SrSnV2O8 [P-3m1] was studied in r²SCAN, where its formation energy from the elements equals -2.56 eV/atom.
MnNi3Zn4 [Immm] was studied in r²SCAN, where its formation energy from the elements equals -0.20 eV/atom.
Within r2SCAN+U+rVV10, K3Mn2Br5Cl2 [I4/mmm] is found to have a formation energy from the elements of -1.68 eV/atom.
Within r²SCAN, Li2Sc2PdPtAl2 [P-4m2] is found to have a formation energy from the elements of -0.81 eV/atom.
Within r2SCAN+rVV10, V2PTe2 [R-3m] is found to have a formation energy from the elements of -0.60 eV/atom.
BaAuF6 [C2/m] was studied in r²SCAN, where its formation energy from the elements equals -2.22 eV/atom.
Within r2SCAN+rVV10, C14H15ClHg2I2N2OS [P-1] is found to have a formation energy from the elements of -0.10 eV/atom.
MgAs2O6 [P63/mcm] was studied in r²SCAN, where its formation energy from the elements equals -1.72 eV/atom.